Formula	Symmetry	System	Theory	Result
Bi3SnO7(011) surface	C222_1, No. 20	-	r2SCAN+rVV10	surface energy 0.72 J/m2
MgSiO3 perovskite	-	-	r²SCAN	net magnetic moment 0.00 μB/atom
GdGe39SbTe8Se31	P1, No. 1	-	HSE	theoretical band gap 1.25 eV
Ti2WC3	P6_3/mmc, No. 194	-	r²SCAN	volume 10.1 Å³/atom
CuIn2Al2F15	P-1, No. 2	-	r2SCAN+rVV10	formation energy -3.03 eV/atom
ReAg63Al8(110) surface	I4/mmm, No. 139	slab: large	r²SCAN	adsorption energy of H2O by r2SCAN -0.31 eV; adsorption energy of NH3 by r2SCAN -0.51 eV; adsorption energy of H2O less that of NH3 by r2SCAN 0.20 eV
BaNb3O6	P6_3/mcm, No. 193	-	r²SCAN	surface energy of the lowest termination of the easiest face 0.96 J/m²
Os2Ga5Si	Pc	-	r²SCAN	formation energy -0.22 eV/atom